First-principles data

| crystal | space group | system | functional | remark | result |
|---|---|---|---|---|---|
| Ni segregant at the N-terminated Ru(0001)/TiN(111) coincidence interface | - | 1 solute per 1.01 nm², 16:13 surface unit cell match, twist angle 13.9°, TiN strain 0.3% and 0.3% | DFT (PBEsol) | the same calculation in r2SCAN missed its lab check; an idealized interface, with no sites tried inside the TiN | ΔW$_{sep}$ per solute atom (Rice-Wang), solute on the TiN fracture surface, negative for embrittlement -0.07 eV |
| In3AlAs4 | P-43m | Er on Al's site, an ordered alloy | DD-RSH-CAM | - | shortest Er–As bond length, q = 0 2.75 Å; Er displacement from the ideal lattice site, charge state 0 0.02 Å |
| an O vacancy in amorphous In2O3 (in cells of 150 atoms) | - | mean over sites, Fermi level at the conduction band minimum, against ½O2 | DD-PBE0 | a learned potential made the glass; not checked against measurements; some of its traps are shallow in r2SCAN, and may ionise in a larger cell | E$_{f}$ (q = 0) 3.13 eV |
| hydroxylated bixbyite Y2O3(111), with 3.1 bridging OH per nm² | - | C atom (in C5HF6O2; bonded to H and 2 C) of reacted hexafluoroacetylacetone (enol) (split into C5HF6O2 (on Y) and H (on O)), coverage 0.52 per nm² | PBEsol ΔSCF on r2SCAN+rVV10 geometries | not checked against measurements; other products may be lower; less sure, as electrons probably drifted into a level that the hole pulls down | ΔBE(C 1s) vs. C bonded to H and 2 C in Hhfac(g) -2.50 eV |
| antiferrodistortive SrTiO$_{3}$ | - | Au incorporated on the Ti sublattice (AuTi), charge 0, spin 1/2, about C1 symmetry, nucleus: O with 1 Ti at 1.87 Å, 1 Au at 2.14 Å and 3 Sr at 2.54 to 2.89 Å, 2.14 Å from the atom with the most spin | HSE06 hybrid DFT | this charge is never the stable one; some of the distortion may be the host's own | principal component of A(¹⁷O) with the smallest absolute value -82.6 MHz; ¹⁷O HFC principal value A$_{ii}$ (second largest in magnitude) -82.7 MHz; ¹⁷O A-tensor eigenvalue of largest magnitude -182 MHz; core spin-polarisation contribution to A$_{iso}$(¹⁷O) 27.9 MHz |
| a 4-atom Ni cluster on β-Si3N4(10-10) with 4.5 NH2 and 4.5 NH per nm² | - | lowest form found, unreacted with the surface | rev-vdW-DF2 | the same calculation in r2SCAN+rVV10 missed its lab check; may include a change of the surface itself; an atom lies within the surface | cluster binding energy per atom vs. separated adatoms on the surface (positive = bound) 0.98 eV; detachment energy of one atom to an isolated adatom 1.39 eV |
| hydrogen interstitial (H_i) in a-In-Al-Zn-O with In:Al:Zn = 3:1:2 | - | q = +1, hydroxyl with O–Al = 1.80 Å and O–In = 2.22 Å, next O at 2.63 Å from H | r2SCAN meta-GGA | a learned potential made the glass; this method's wavenumbers just missed their lab check | O-H stretching vibration wavenumber without anharmonic correction 3780 cm⁻¹; r(O–H) 0.963 Å; Bader charge of the hydrogen atom 0.59 e |
| H-terminated Si(110) (one H per surface Si atom) | - | etch step (*Si)(*SiH)2SiBr + HBr(g) → (*SiH)2SiBr2 + *SiH (HBr breaking the Si-Si back bond), A$_{cell}$ = 1.25 nm² | HSE06-D3(BJ)//r2SCAN+rVV10 with a CCSD(T) cluster correction | not checked against measurements | adsorption energy of the pre-reaction complex (negative if exothermic) -0.21 eV; reaction energy ΔE$_{r}$ (product relative to isolated reactants) -0.39 eV |
| gaseous GeBrI | - | name: bromoiodogermylene | binary-encounter-Bethe (BEB) theory on G0W0 levels//ωB97X-D3(BJ) | not checked against measurements | total electron-impact ionization cross section Q$_{ion}$(10 eV) 0.139 Å²; total electron-impact ionization cross section Q$_{ion}$(12 eV) 1.53 Å²; total electron-impact ionization cross section Q$_{ion}$(15 eV) 4.35 Å²; total electron-impact ionization cross section Q$_{ion}$(20 eV) 7.94 Å²; total electron-impact ionization cross section Q$_{ion}$(30 eV) 11.9 Å²; total electron-impact ionization cross section Q$_{ion}$(50 eV) 14.0 Å² |
| ZrCl$_{4}$(ads) → ZrCl$_{3}$(ads) + Cl(ads) on Al-terminated D023-ZrAl$_{3}$(110) | - | - | harmonic transition-state theory on rev-vdW-DF2 | this method missed its lab check on barriers | log10 of the forward rate constant in s⁻¹ at 200 °C 3.2; log10 of the forward rate constant in s⁻¹ at 300 °C 5.0; log10 of the forward rate constant in s⁻¹ at 400 °C 6.2; 300 °C reverse rate constant per site at unit coverages, log10(k/s⁻¹) 8.4; reactive sticking coefficient at 300 °C (log10) 0.0 |
| reaction Rh(acac)(cod)* → Rh(CH3C(O)CHC(CH2)O)(cod)* + H* on Rh(211) precovered with 5.6 Al per nm² | - | 1.78 nm² cell, acac: acetylacetonate, cod: 1,5-cyclooctadiene | harmonic transition-state theory on optB88-vdW//rev-vdW-DF2 | the same calculation in rev-vdW-DF2 missed its lab check on clean surfaces' barriers; it may split as it lands; may be too fast, as any rise to the separated fragments isn't counted | log10 of the forward rate constant in s⁻¹ at 200 °C 7.5; log10 of the forward rate constant in s⁻¹ at 300 °C 8.5; log10 of the forward rate constant in s⁻¹ at 400 °C 9.2 |
| amorphous GeSe2 | - | one NH3 molecule, at one cell's lowest site, centred 3.22 Å from the nearest atom of the undisturbed glass, closest contact N to Ge 2.15 Å | rev-vdW-DF2 on r2SCAN+rVV10 geometries | not checked against measurements; a learned potential made the glass; bonds of the glass change | E$_{sol}$ (vs. free gas, < 0 if bound) -0.80 eV |
| OH-terminated α-cristobalite SiO$_{2}$(101) bearing 4.9 single Si–OH groups per square nanometer | - | C atom (in a molecule with no bond to the surface; bonded to 3 H and O; one of 3 alike) of intact adsorbed B(OMe)3, adsorption density 0.61 nm⁻² | PBEsol ΔSCF on r2SCAN+rVV10 geometries | its lab check passed, but had no case like this | C 1s core ionization energy (relative to the vacuum level of the surface with no adsorbate, calibrated using one experimental peak) 292.31 eV |
| monoclinic ZrO$_{2}$ | P2$_{1}$/c | vacancy-Sr pair (VO–SrZr), charge +1, spin 1/2, on the O site with 3 Zr at a mean 2.09 Å, about C1 symmetry, nucleus: Zr with 7 O at 2.04 to 2.19 Å, 2.17 Å from the atom with the most spin | PBEsol on HSE06 geometries | this charge is never the stable one | quadrupole interaction constant eQV_zz/h for zirconium-91 -23.1 MHz; atomic spin population (Voronoi partitioning) -0.011 electrons |
| N$_{2}$O* → N$_{2}$* + O* on Ru(0001) precovered with 0.6 cymene nm⁻² | - | 1.59 nm² cell, cymene: p-cymene | RPBE//rev-vdW-DF2 | the clean surface's value is doubtful; the clean surface's cell may differ in width | ΔE$_{TS}$ relative to the clean surface (gas-phase reference for both) -0.02 eV |
| rutile SnO$_{2}$ | - | Pd incorporated on the Sn sublattice (PdSn), charge +1, spin 1/2, about C2v symmetry, nucleus: Sn with 6 O at 2.06 to 2.13 Å, 4.84 Å from the atom with the most spin | r2SCAN on HSE06 geometries | the isotropic part lacks core polarization | isotropic component of the tin-119 hyperfine tensor 5.54 MHz; A$_{dip}$(¹¹⁹Sn) (A∥ = A$_{iso}$ + 2A_dip) 0.14 MHz |
| gaseous GeMe3(OiPr) | - | name: isopropoxytrimethylgermane | G0W0@ωB97X-D3(BJ)//ωB97X-D3(BJ) | - | E$_{B}$ of occupied level 7 (numbered from the HOMO, degenerate levels grouped) 14.0 eV; E$_{B}$ of occupied level 8 (numbered from the HOMO, degenerate levels grouped) 14.4 eV; E$_{B}$ of occupied level 9 (numbered from the HOMO, degenerate levels grouped) 14.8 eV; E$_{B}$ of occupied level 10 (numbered from the HOMO, degenerate levels grouped) 15.4 eV; E$_{B}$ of occupied level 11 (numbered from the HOMO, degenerate levels grouped) 17.2 eV; E$_{B}$ of occupied level 12 (numbered from the HOMO, degenerate levels grouped) 19.1 eV |
| oxidation of the Si-Si bond in the silicon cluster model SiH$_{2}$(SiH$_{3}$)-SiH$_{3}$ by H$_{2}$O$_{2}$ in aqueous solution | - | stepwise oxidation mechanism, +1 explicit H2O, 1 M etchant | r2SCAN-D4/SMD//B3LYP-D4 | this method missed its lab check | Gibbs free energy of the reactant complex relative to the separated reactants at 25 °C 27.0 kJ/mol; free energy of the Si–O bond-forming transition state TS1 relative to the isolated reactants at 25 °C 132.7 kJ/mol; Gibbs free energy of the intermediate (bond intact) relative to the separated reactants at 25 °C 126.5 kJ/mol; ΔG(isolated reactants → TS2) at 25 °C (Si-O forms while Si-Si and O-O break in TS2) 118.8 kJ/mol; ΔG(separated reactants → product complex) at 25 °C -452.5 kJ/mol |
| clean Co(0001) surface after uptake of 9.5 H atoms/nm² | - | removal of one surface atom as Co(g), 0.63 nm² slab cell | rev-vdW-DF2//r2SCAN+rVV10 | not checked against measurements; an upper bound; its electronic state is in doubt | ΔE$_{removal}$ at the most favorable site found, with any ligands drawn from the surface 6.65 eV |
| PSG with a 1:8 P:Si atomic ratio (modeled as Si$_{32}$P$_{4}$O$_{74}$) | - | reaction P=O + H2 → P(H)-OH of one molecule with one P=O bond, for one 1.46 Å P=O bond chosen for a low-energy transition state, attacked P bonded to 4 O, double-bonded O to 1 P | rev-vdW-DF2 on r2SCAN+rVV10 geometries | the same calculation in r2SCAN+rVV10 missed its lab check on reaction energies; the glass is a bond-switching model | overall reaction energy from the free gas molecule and guest-free glass to the product (negative if downhill) 0.91 eV |
| ordered Hf$_{0.5}$Zr$_{0.5}$O$_{2}$ | Pc | W-C pair (WHf–CO), polar orthorhombic phase, Hf and Zr in alternate (001) planes, charge +1, spin 1/2, on the O site with 2 Hf and 1 Zr at a mean 2.11 Å, about C1 symmetry, nucleus: O with 1 W at 2.07 Å, 1 Hf at 2.08 Å and 1 Zr at 2.22 Å, 2.6 Å from the atom with the most spin | PBEsol on HSE06 geometries | this charge is never the stable one | Fermi contact hyperfine coupling a$_{iso}$ of ¹⁷O -7.27 MHz; uniaxial hyperfine constant b of the oxygen-17 nucleus (A∥ = a + 2b) -13.0 MHz; ¹⁷O C$_{Q}$ -2.57 MHz; atomic spin population (Voronoi partitioning) 0.083 electrons |
| Ta$_{2}$N | P$\bar{3}$1m | Na incorporated on the Ta sublattice (NaTa), chemical potentials bounded by the elemental phases or spontaneous vacancy formation, competing compounds not considered | PBEsol on r2SCAN geometries | not checked against measurements | defect formation energy of dissolved Na, Ta-rich chemical potentials, bulk Na reference 2.58 eV; defect formation energy of dissolved Na, N-rich chemical potentials, bulk Na reference 0.99 eV |
| interstitial N at the metastable form of the coincidence interface of tetragonal MoSi2(110) with O-terminated α-quartz SiO2(0001) | - | 1 solute per 1.59 nm², 9:7 surface unit cell match, twist angle 19°, SiO$_{2}$ strain 4.4% and 4% | DFT (PBEsol) | the same calculation in r2SCAN missed its lab check; an idealized interface, with no sites tried inside the SiO2; the partner has distorted; the clean interface may be only metastable; the fracture surfaces are metastable; the conductor would break within itself first; the bare oxygen-rich face may have a lower form | ΔW$_{sep}$ per solute atom (Rice-Wang), solute on the MoSi$_{2}$ fracture surface, negative for embrittlement 0.71 eV |
| I-adsorbed InP(110) (θ = 8.2 I/nm², initially adsorbate-free surface) | - | removal of one surface atom as PI3(g), 1.47 nm² slab cell | rev-vdW-DF2//r2SCAN+rVV10 | not checked against measurements; a rebuilt layer, which a real surface needn't reach; an upper bound | ΔE$_{removal}$ at the most favorable site found, with any ligands drawn from the surface 3.24 eV |